Simulation summary

compound	system	theory	remark	result
(101) surface of α-cristobalite SiO2 with a single-silanol density of 4.9 nm⁻²	N atom (in C4H12N2Si; bonded to 2 C and Si; N-C 1.45 Å, N-Si 1.69 Å) of the adsorbed product of the step O-SiH(NMe2)2* + H → O-SiH(NMe2)(NMeCH2)* + H2 (earlier: SiH(NMe2)3 binds at O-H and loses NMe2 as HNMe2), θ = 0.61 nm⁻²	HSE06 ΔSCF on r2SCAN+rVV10 geometries	not checked against measurements; the product may have lower forms	core-level N 1s binding-energy shift (relative to N bonded to 2 C and Si in gaseous SiH(NMe2)3) 0.36 eV
gas-phase reaction TaCl5(NH3) → TaCl5 + NH3	-	PBE0-D3(BJ)	-	Ta-N distance to the leaving ligand in the reactant 2.319 Å; total Wiberg-Mayer bond order to the leaving ligand 0.38; relaxed force constant of the bond that breaks 119 N/m; Bader charge on the leaving ligand in the reactant 0.12 e; electronic dissociation energy to unrelaxed fragments 158 kJ/mol